Within DFT-r2SCAN, an Y-on-La substitution paired with a Hf-on-La substitution in A-type lanthanum oxide (charge +1, on the O site with 4 La at 2.37 to 2.45 Å) (remark: such values missed their lab check, which had only other elements) is found to have an initial-state shift in La 3d core-electron binding energy (ΔCEBE) from its perfect-crystal value, for a single atom 3.1 Å from the defect center of 0.07 eV, an initial-state chemical shift of the La 3d binding energy with respect to the defect-free host, averaged over 2 atoms located 3.6 Å from the center of the defect of 0.11 eV, an initial-state shift in La 3d core-electron binding energy (ΔCEBE) from its perfect-crystal value, for a single atom 3.9 Å from the defect center of 0.28 eV, an initial-state shift in La 3d core-electron binding energy (ΔCEBE) from its perfect-crystal value, for a single atom 4.0 Å from the defect center of 0.27 eV, an initial-state shift in La 3d core-electron binding energy (ΔCEBE) from its perfect-crystal value, for a single atom 4.3 Å from the defect center of 0.28 eV and an initial-state shift in La 3d core-electron binding energy (ΔCEBE) from its perfect-crystal value, for a single atom 4.4 Å from the defect center of 0.29 eV.